Simulation summary

compound	space group	system	method	remark	result
V2HfWS8	Pmm2, no. 25	on the lattice of V2TiWS8	HSE06+D3(BJ)	-	electronic density of states near the Fermi level (within about 0.4 eV) 0.141 states/eV per atom; spin polarisation of the electronic states near the Fermi level 27.95 %; largest local magnetic moment (spin contribution) 0.971 μB
La6SbAs3Se2	C2	-	vdW-DF2	-	electronic density of states near the Fermi level (within about 0.4 eV) 0.499 states/eV per atom
SrAgF4	I4/mcm, no. 140	-	r2SCAN+SOC	-	electronic density of states near the Fermi level (within about 0.4 eV) 0.453 states/eV per atom
SrCa3Ag6In2	R3m, no. 160	-	HSE06	-	electronic density of states near the Fermi level (within about 0.4 eV) 0.419 states/eV per atom
VCo	P2/m, no. 10	-	r2SCAN+rVV10	-	electronic density of states near the Fermi level (within about 0.4 eV) 0.819 states/eV per atom
Hf3VSi2	Cmmm	-	MS0	doubtful: the average over energy may be far from the value at the Fermi level itself, and can even change the other way	electronic density of states near the Fermi level (within about 0.4 eV) 0.626 states/eV per atom
Ca2Au2Ag2Si3Ge	C2, no. 5	-	HSE06	-	electronic density of states near the Fermi level (within about 0.4 eV) 0.243 states/eV per atom; enthalpy of mixing ΔH_mix from the I-4m2 end members CaAuAgGe2 and CaAuAgSi2 0.354 meV/atom
Y3ScC2	R-3m, no. 166	-	PBEsol	-	electronic density of states near the Fermi level (within about 0.4 eV) 0.821 states/eV per atom; Voigt–Reuss–Hill shear modulus 28.76 GPa; E_VRH 75.19 GPa; elastic constant C11 153.4 GPa; elastic constant C12 53.99 GPa; elastic constant C13 22.49 GPa